DFT results

PtZrMoSe6 in No. 156 by rVV10 → DOS within ~0.2 eV of EF 0.293 states/eV per atom
CsVSe2 in No. 15, magnetic moments reversed on every other (010) plane by GGA-PBEsol → cell volume per atom 31.8 Å^3/atom